1. chalcopyrite ZnGeSb2: r²SCAN volume 28.5 Å^3/atom
2. Lu12Mo4Fe18CoAl (space group P-3m1): r²SCAN volume 16.4 Å^3/atom